Simulation summary

* Sr2Ca6Pt (Fm-3m): r2SCAN ε2^inter(0.5 eV) 68, ε2^inter(0.75 eV) 37, ε2^inter(1 eV) 24, ε2^inter(1.25 eV) 16, ε2^inter(1.5 eV) 10, ε2^inter(2 eV) 6.2